Calculated properties

Si-I, pair made of a single vacancy and a single vacancy, charge -1, spin 1/2, about Cs symmetry, nucleus: Si with 3 Si at 2.36 to 2.40 Å, 3.58 Å from the atom with the most spin, mean of 2 alike by r²SCAN on HSE06 geometries (remark: the ground state is unsure; may not be the lowest state of this charge; may be spin-contaminated; not the lowest state that a search found; the isotropic part lacks core polarization) → isotropic ²⁹Si hyperfine coupling a -370 MHz, axial ²⁹Si hyperfine coupling b (A∥ = a + 2b) -18.5 MHz